When CsBrF(101) surface in I4/mmm, no. 139 (Cs termination above F, from the bulk band edges) is calculated with HSE, the valence band maximum below the vacuum level is 6.24 eV.
We ran HSE on Al4TiO8(001) surface in C2/m, no. 12 (O termination above Al, from the bulk band edges) and found that its valence band maximum below the vacuum level is 9.54 eV.
When the (10-1) surface of CrV3O9 in C2/c (ending in O over O, from the bulk band edges) is calculated with HSE, the valence band maximum below the vacuum level is 9.83 eV.
We ran r²SCAN on Zn2Ge3O8(210) surface in P4332, no. 212 (O (out of 4 O) termination above O, a half-occupied layer of Zn, Ge2O3, 3 O (out of 4 O) and 2 Zn, from the bulk band edges) and found that its valence band maximum below the vacuum level is 8.14 eV.